Crystal	Symmetry	Functional	DOS(E_F) [per eV per atom]
PdHf6C4	Cmcm	r2SCAN	0.27
FeCo5Pt6	Immm	r2SCAN	0.71
Ni3Cu2	R-3m	r2SCAN	0.67
PbAgY	P-62m	r2SCAN	0.13
NiFeB2	Amm2	r2SCAN	0.28
Y2Ru3Ge	R-3m	r2SCAN	0.71
Al2ZnCuLa	Imm2	r2SCAN	0.44
InZnTi4C2	P-6m2	r2SCAN	0.48
KMo3Te3	P63/m	r2SCAN+rVV10	0.12
Al5Mn	P-62m	r2SCAN	0.41
AuIr2Ba8	C2/m	r2SCAN	0.66
Ti3MnS6	P-31c	r2SCAN	0.44
Zr6C5	C2/m	r2SCAN	0.23
PdCo2V2	P4/mbm	r2SCAN	0.67
Mg8Rh2Ag	C2/m	r2SCAN	0.32
Cu8Hf3	Pnma	r2SCAN	0.57